Computed values

At the PBEsol level, Ga2Al2B3N7 (No. 160) shows a mh* (harmonic average over directions) of 0.687 m0.
At the mTASK level, CsAgCdSe2 (No. 119) (remark: doubtful) shows a mh* (harmonic average over directions) of 0.871 m0.
At the PBEsol level, LiVSe2 (No. 160) (+1.5% equibiaxial strain in (0001)) shows a mh* (harmonic average over directions) of 1.185 m0, a strain energy of 3.967 meV/atom and a half-trace of the in-plane stress tensor (compression negative) of 2.541 GPa.
According to AK13, Pb3CdSnS5 (No. 160) has a mh* (harmonic average over directions) of 0.320 m0.